DFT results

* N-terminated rock-salt TaN(111), 7 atomic planes thick, sandwiched between CsCl-type RhAl(110), listed from the bottom up, matched at 8:12:8 surface cells, strained by up to 2.9%, each crystal's close-packed rows turned from the last one's by 7° then 7°: r²SCAN (remark: an idealized interface; a layer is distorted or partly rebuilt) net Bader charge of the lower RhAl layer normalised by area -1.3 e/nm², net Bader charge per unit area of the TaN 2.5 e/nm², upper-RhAl net Bader charge per unit area -1.2 e/nm²